Computed values

a mean-field microkinetic model on RPBE//rev-vdW-DF2 (worse than guessing on published processes) gives Rh-on-Rh(111) thermal ALD (RhCp(CO)2 → O2 → CH3OH) (doses: 10 Pa for 2 s then 100 Pa for 10 s then 100 Pa for 10 s, with 5 s purges) (remark: this model missed its lab check; depends on steps whose barriers are unknown; the model has no sink for the precursor's carbon, so any that stays limits growth; self-limited growth) a net Rh deposition per ALD cycle at 300 °C of 3.9 atoms/nm².